## Y3Mg3PtCuZn (No. 174)
r2SCAN results
intensity reflection coefficient at 450 nm: 56 %
intensity reflection coefficient at 550 nm: 63 %
intensity reflection coefficient at 633 nm: 63 %
intensity reflection coefficient at 650 nm: 63 %

## YPd4Ga6 (No. 187)
r2SCAN results
CIE L*: 85
CIELAB a*: -1
CIE 1976 b* coordinate: 9
chroma C*: 9

## GeI3Br4 (No. 38)
r2SCAN+rVV10 results
bare conduction-electron plasma energy E_p: 2.53 eV
smallest principal Drude plasma energy ħω_p: 0.04 eV
energy of the lowest plasmon mode: 2.07 eV
interband absorption onset energy: 2.71 eV
energy width of the transparent range above the plasmon: 0.64 eV
solar absorptance α_s (opaque): 67 %

## HfTa2Mo3 (No. 123)
r2SCAN results
V_zz(Hf): -2.68 ×10²¹ V/m²
η_Q(Hf): 0.00
magnitude of C_Q(Hf): 218 MHz
max. NQR freq. (Hf): 46.8 MHz